DFT results

| Compound | Symmetry | Case | Theory | Near-Fermi-level density of states (DOS, window half-width ≈ 0.2 eV) [states/eV per atom] |
|---|---|---|---|---|
| Fe5 Ti4 Zr1 | P4/mmm, No. 123 | (110)-oriented surface, 8.4 Å film | HSEsol | 0.571 |